First-principles data

crystal  symmetry  functional  theoretical E_onset − Eg [eV]  threshold energy for direct absorption of 10 per micrometer [eV]  α at 589 nm (direct transitions only) [per μm]  maximum theoretical PV efficiency for a 0.5-micrometer-thick absorber (direct absorption only) [%]
CsO2  C2/m  r2SCAN shifted to the HSE06 gap  0.42  2.50  0.00  7.0
Br2Tl  Pnna  r2SCAN+rVV10 shifted to the HSE06 gap  0.34  2.90  0.00  9.7
As2GaKRb2  Ibam  r2SCAN+rVV10 shifted to the HSE06 gap  0.25  2.13  8.9  25.6
HfMgNa2Te4  P2/m  r2SCAN+rVV10 shifted to the HSE06 gap  0.03  2.21  3.3  25.4
Br6CdCsU  P312  r2SCAN+U shifted to the HSE06 gap  0.20  2.59  0.00  8.4
NaCrP2Se6  C2  r2SCAN+rVV10 shifted to the HSE06 gap  0.15  2.59  1.3  18.9
Bi2PSbSr6  P21/c  r2SCAN shifted to the HSE06 gap + spin-orbit coupling  0.28  1.70  27  23.4
FrBiSe2  R-3m  r2SCAN shifted to the HSE06 gap + spin-orbit coupling  0.39  1.80  18  22.0
BiCa2CdP  Cmc21  r2SCAN shifted to the HSE06 gap + spin-orbit coupling  0.22  1.90  14  20.4
F6FeSr  P-1  r2SCAN+U shifted to the HSE06 gap  0.16  3.91  0.31  14.7
AgBiO2  P63/mmc  r2SCAN shifted to the HSE06 gap  1.45  3.20  0.00  1.8
Cs2Au2ThSe4  C2/m  r2SCAN+rVV10 shifted to the HSE06 gap  0.22  2.53  2.1  22.3